tetragonal VW2Ta3 in P4/mmm was studied in PBEsol, where its bulk modulus B0 equals 237 GPa.

Sr2K2NiO2Se2 in I4/mmm was studied in PET-OMat-S (machine-learned potential), where its bulk modulus B0 equals 48 GPa.

tetragonal InZn2Ca in P4/mmm was studied in vdW-DF-cx, where its bulk modulus B0 equals 51 GPa.

orthorhombic ordered ScAs0.25Sb0.75 in Cmmm was studied in MACE-MPA-0 (machine-learned potential), where its bulk modulus B0 equals 70 GPa.

orthorhombic Ga3Co3Mn3NbTa2 in Imm2 was studied in MACE-MPA-0 (machine-learned potential), where its bulk modulus B0 equals 195 GPa.

AuCuSi in F-43m was studied in SevenNet-l3i5 (machine-learned potential), where its bulk modulus B0 equals 137 GPa.

YPdAs in P63mc was studied in MACE-MPA-0 (machine-learned potential), where its bulk modulus B0 equals 104 GPa.

MgAuZn2 in P4/mmm was studied in HSE06, where its bulk modulus B0 equals 80 GPa.

Within MACE-MPA-0 (machine-learned potential), monoclinic GaIn3P2Sb2 in Cm is found to have a bulk modulus B0 of 50 GPa.

Within GFN1-xTB (tight binding), InGa2AlSbP3 in Pm is found to have a bulk modulus B0 of 69 GPa.

Within PBEsol, Ag2AlGaSe2Te2 in C2 is found to have a bulk modulus B0 of 53 GPa.

CaMgGe in Pnma was studied in PBEsol, where its bulk modulus B0 equals 50 GPa.